Computed values

At the transition-state theory on PBE0-D3(BJ) level, the gas-phase reaction Ta(NtBu)(NMe2)3 + HF → Ta(NtBu)F(NMe2)2 + HNMe2 (remark: not checked against measurements; the reactants first form a complex; the barrier from the reactants' complex may be much higher) shows a log10(k$_{obs}$/s⁻¹) under pseudo-first-order conditions, 100 Pa co-reactant, 200 °C of 6.1, a log10(k$_{obs}$/s⁻¹) under pseudo-first-order conditions, 100 Pa co-reactant, 300 °C of 5.5 and a log10(k$_{obs}$/s⁻¹) under pseudo-first-order conditions, 100 Pa co-reactant, 400 °C of 5.1.
At the transition-state theory on CCSD(T)//PBE0-D3(BJ) level, the gas-phase reaction GaMe2Cl + HF → GaMe2F + HCl (remark: not checked against measurements; the saddle lies below the separated products; the reactants first form a complex; the barrier from the reactants' complex may be much higher) shows a log10(k$_{obs}$/s⁻¹) under pseudo-first-order conditions, 100 Pa co-reactant, 200 °C of 2.4, a log10(k$_{obs}$/s⁻¹) under pseudo-first-order conditions, 100 Pa co-reactant, 300 °C of 2.5 and a log10(k$_{obs}$/s⁻¹) under pseudo-first-order conditions, 100 Pa co-reactant, 400 °C of 2.5.
At the transition-state theory on ωB97M-V//PBE0-D3(BJ) level, the gas-phase reaction WBr4 + SiH4 → WHBr3 + SiH3Br (remark: not checked against measurements; oxidative addition wasn't searched) shows a log10(k$_{obs}$/s⁻¹) under pseudo-first-order conditions, 100 Pa co-reactant, 200 °C of -5.6, a log10(k$_{obs}$/s⁻¹) under pseudo-first-order conditions, 100 Pa co-reactant, 300 °C of -4.0 and a log10(k$_{obs}$/s⁻¹) under pseudo-first-order conditions, 100 Pa co-reactant, 400 °C of -2.9.
At the transition-state theory on r²SCAN-D4//PBE0-D3(BJ) level, the gas-phase reaction W(NEt2)6 + NH3 → W(NH2)(NEt2)5 + HNEt2 (remark: not checked against measurements; the barrier from the reactants' complex may be much higher) shows a log10(k$_{obs}$/s⁻¹) under pseudo-first-order conditions, 100 Pa co-reactant, 200 °C of -29.2, a log10(k$_{obs}$/s⁻¹) under pseudo-first-order conditions, 100 Pa co-reactant, 300 °C of -23.8 and a log10(k$_{obs}$/s⁻¹) under pseudo-first-order conditions, 100 Pa co-reactant, 400 °C of -20.0.
According to transition-state theory on ωB97M(2)//PBE0-D3(BJ), the gas-phase reaction LaCp3 + HF → LaCp2F + CpH (remark: not checked against measurements; the saddle lies below the separated products; the reactants first form a complex; the barrier from the reactants' complex may be much higher) has a log10(k$_{obs}$/s⁻¹) under pseudo-first-order conditions, 100 Pa co-reactant, 200 °C of 4.6, a log10(k$_{obs}$/s⁻¹) under pseudo-first-order conditions, 100 Pa co-reactant, 300 °C of 4.4 and a log10(k$_{obs}$/s⁻¹) under pseudo-first-order conditions, 100 Pa co-reactant, 400 °C of 4.3.
According to transition-state theory on r²SCAN-D4//PBE0-D3(BJ), the gas-phase reaction SiPh(OMe)3 + HF → SiPhF(OMe)2 + MeOH (remark: not checked against measurements; the barrier from the reactants' complex may be much higher) has a log10(k$_{obs}$/s⁻¹) under pseudo-first-order conditions, 100 Pa co-reactant, 200 °C of -2.8, a log10(k$_{obs}$/s⁻¹) under pseudo-first-order conditions, 100 Pa co-reactant, 300 °C of -2.0 and a log10(k$_{obs}$/s⁻¹) under pseudo-first-order conditions, 100 Pa co-reactant, 400 °C of -1.4.